Calculated properties

Within transition-state theory on r2SCAN+rVV10 (no better than guessing on published processes), the initial uptake of dichlorobis(cyclopentadienyl)hafnium with no inhibitor on bare W(110) versus amorphous Si3N4 with 4.3 NH2 and 4.3 NH per nm² (precursor at 10 Pa) (remark: this method missed its lab check on sticking probabilities; first steps on ideal surfaces, not a film's selectivity; one patch of a glass that a learned potential made; the reference surface relaxed to a lower form; the slab has a lower form; this approach missed its lab check on selectivity; uptake on W(110) may be too high) is found to have a log10 of the uptake rate on W(110) over that on Si3N4 (150 °C) of 8.2, a log10 of the uptake rate on W(110) over that on Si3N4 (250 °C) of 7.2 and a log10 of the uptake rate on W(110) over that on Si3N4 (350 °C) of 6.7.